Crystal, Space group, Method, Result
CaCdSi, No. 129, PET-OMAD-S (machine-learned potential), shear modulus (Hill average) 34.59 GPa; Young's modulus (Hill average) 85.95 GPa; elastic constant C11 104.0 GPa; elastic constant C12 21.05 GPa; elastic constant C13 37.26 GPa; elastic constant C33 102.6 GPa
Li2MgZnBi2, No. 115, PET-OMat-S (machine-learned potential), shear modulus (Hill average) 20.18 GPa; Young's modulus (Hill average) 49.87 GPa; elastic constant C11 59.91 GPa; elastic constant C12 14.03 GPa; elastic constant C13 20.35 GPa; elastic constant C33 53.99 GPa
CdHg3SSeTe2, No. 38, Stillinger-Weber (force field), shear modulus (Hill average) 18.56 GPa; Young's modulus (Hill average) 49.34 GPa; highest zone-centre vibration of the computed cell 340.3 cm⁻¹; energy of mixing from Hg4SSeTe2 and Cd4SSeTe2 in the Amm2 structure 2.154 meV/atom; Poisson's ratio (Hill average) 0.329; longitudinal speed of sound in a polycrystal 3.122 km/s
Rb2Mg3GeP4, C222, PET-MAD-S 1.6 (machine-learned potential), shear modulus (Hill average) 18.21 GPa; Young's modulus (Hill average) 45.12 GPa; Poisson's ratio (Hill average) 0.239; longitudinal speed of sound in a polycrystal 4.325 km/s; transverse speed of sound in a polycrystal 2.534 km/s; elastic Debye temperature 283.1 K
Sc2AsPSe8, No. 1, rVV10, shear modulus (Hill average) 15.43 GPa; Young's modulus (Hill average) 39.86 GPa; Poisson's ratio (Hill average) 0.292
SrScZn4, No. 47, PET-OMat-S (machine-learned potential), shear modulus (Hill average) 26.26 GPa; Young's modulus (Hill average) 66.64 GPa; Poisson's ratio (Hill average) 0.269; longitudinal speed of sound in a polycrystal 3.972 km/s; transverse speed of sound in a polycrystal 2.233 km/s; elastic Debye temperature 269.3 K
In2SiGeS6, No. 8, rVV10, shear modulus (Hill average) 14.69 GPa; Young's modulus (Hill average) 38.51 GPa; highest zone-centre vibration of the computed cell 528.7 cm⁻¹; energy of mixing from InGeS3 and InSiS3 in the C2/m structure 3.228 meV/atom; Poisson's ratio (Hill average) 0.311
Ba2WMoO8, I-4, GGA-PBEsol, shear modulus (Hill average) 25.27 GPa; Young's modulus (Hill average) 66.88 GPa; elastic constant C11 97.62 GPa; elastic constant C12 57.58 GPa; elastic constant C13 44.59 GPa; elastic constant C33 84.05 GPa
Ag2InGaO4, P-6m2, GGA-PBEsol, shear modulus (Hill average) 36.23 GPa; Young's modulus (Hill average) 99.81 GPa; elastic constant C11 187.1 GPa; elastic constant C12 84.74 GPa; elastic constant C13 89.42 GPa
Be2Si2BiSb3, No. 5, GGA-PBEsol, shear modulus (Hill average) 38.88 GPa; Young's modulus (Hill average) 95.76 GPa; highest zone-centre vibration of the computed cell 503.3 cm⁻¹; energy of mixing from BeSiSb2 and BeSiBi2 in the I-42d structure 1.134 meV/atom; Poisson's ratio (Hill average) 0.231; longitudinal speed of sound in a polycrystal 4.523 km/s
SrBaSi, No. 131, GGA-PBEsol, shear modulus (Hill average) 12.32 GPa; Young's modulus (Hill average) 31.82 GPa; elastic constant C11 41.39 GPa; elastic constant C12 23.41 GPa; elastic constant C13 11.85 GPa; elastic constant C33 51.11 GPa
K3NaCl4, No. 65, optB88-vdW, shear modulus (Hill average) 12.22 GPa; Young's modulus (Hill average) 31.20 GPa; Poisson's ratio (Hill average) 0.277; longitudinal speed of sound in a polycrystal 4.388 km/s; transverse speed of sound in a polycrystal 2.438 km/s
Sc2TeSe, No. 194, PET-OMat-S (machine-learned potential), shear modulus (Hill average) 39.47 GPa; Young's modulus (Hill average) 99.93 GPa; elastic constant C11 106.6 GPa; elastic constant C12 46.54 GPa; elastic constant C13 53.30 GPa; elastic constant C33 123.3 GPa
ZrW2C, No. 194, PET-OMat-S (machine-learned potential), shear modulus (Hill average) 66.43 GPa; Young's modulus (Hill average) 179.2 GPa; elastic constant C11 314.8 GPa; elastic constant C12 147.6 GPa; elastic constant C13 121.7 GPa; elastic constant C33 363.7 GPa
SrZn3Al, I4mm, PET-OMat-S (machine-learned potential), shear modulus (Hill average) 16.38 GPa; Young's modulus (Hill average) 43.75 GPa; elastic constant C11 75.17 GPa; elastic constant C12 13.46 GPa; elastic constant C13 41.89 GPa; elastic constant C33 58.07 GPa
ZrLiSi, No. 187, PET-OMAD-S (machine-learned potential), shear modulus (Hill average) 71.56 GPa; Young's modulus (Hill average) 171.6 GPa; elastic constant C11 193.0 GPa; elastic constant C12 24.77 GPa; elastic constant C13 66.13 GPa; elastic constant C33 154.6 GPa